At the r2SCAN+rVV10 level, tetragonal TlInSe2 (space group I4/mcm) shows a lowest optical vibration at Γ of 21 cm⁻¹ and a highest vibration at Γ, with the longitudinal shift of 235 cm⁻¹. According to r2SCAN+rVV10, KNaAl2S4 (space group P21) has a lowest optical vibration at Γ of 42 cm⁻¹ and a highest vibration at Γ, without the longitudinal shift of 479 cm⁻¹. At the r2SCAN+rVV10 level, Sn2ClF7 (space group P4mm) shows a lowest optical vibration at Γ of 50 cm⁻¹ and a highest vibration at Γ, with the longitudinal shift of 734 cm⁻¹. According to r2SCAN+U+rVV10, Co2WCl7 (space group P2/c, #13) has a lowest optical vibration at Γ of 17 cm⁻¹ and a highest vibration at Γ, without the longitudinal shift of 324 cm⁻¹. At the r2SCAN+rVV10 level, BSF (space group P3m1, #156) shows a lowest optical vibration at Γ of 253 cm⁻¹ and a highest vibration at Γ, with the longitudinal shift of 1297 cm⁻¹. According to r2SCAN+rVV10, PbHgF4 (space group I4_1/amd, #141) has a lowest optical vibration at Γ of 67 cm⁻¹ and a highest vibration at Γ, with the longitudinal shift of 354 cm⁻¹. At the r2SCAN+rVV10 level, MgCN2 (magnesium cyanamide) (space group R-3m, #166) shows a lowest optical vibration at Γ of 263 cm⁻¹ and a highest vibration at Γ, with the longitudinal shift of 2286 cm⁻¹. At the r2SCAN+rVV10 level, AcSnN (space group C2/m, #12) shows a lowest optical vibration at Γ of -399 cm⁻¹ and a highest vibration at Γ, without the longitudinal shift of 718 cm⁻¹. According to r2SCAN+rVV10, Th(SeO3)2 (thorium selenite) (space group C2/c, #15) has a lowest optical vibration at Γ of 60 cm⁻¹ and a highest vibration at Γ, with the longitudinal shift of 905 cm⁻¹. At the r2SCAN+D4 level, BOF (space group Pmn21) shows a lowest optical vibration at Γ of 200 cm⁻¹ and a highest vibration at Γ, with the longitudinal shift of 1440 cm⁻¹. According to r2SCAN+rVV10, calcite lutetium borate has a lowest optical vibration at Γ of 101 cm⁻¹ and a highest vibration at Γ, with the longitudinal shift of 1380 cm⁻¹. At the r2SCAN+rVV10 level, TlLu2CuS4 (space group Cmcm, #63) shows a lowest optical vibration at Γ of 29 cm⁻¹ and a highest vibration at Γ, with the longitudinal shift of 344 cm⁻¹. According to r2SCAN+rVV10, zincblende beryllium selenide (space group F-43m, #216) has a lowest optical vibration at Γ of 502 cm⁻¹ and a highest vibration at Γ, with the longitudinal shift of 579 cm⁻¹. At the DFT (r2SCAN) level, ScWC2 (space group P6_3/mmc, #194) shows a lowest optical vibration at Γ of 75 cm⁻¹ and a highest vibration at Γ, without the longitudinal shift of 716 cm⁻¹. At the r2SCAN+D4 level, AlN2Cl3 (space group P6_3mc, #186) shows a lowest optical vibration at Γ of 23 cm⁻¹ and a highest vibration at Γ, with the longitudinal shift of 2425 cm⁻¹. At the r2SCAN+U level, LiCaCrF6 (space group P-31c, #163) shows a lowest optical vibration at Γ of 95 cm⁻¹ and a highest vibration at Γ, without the longitudinal shift of 639 cm⁻¹.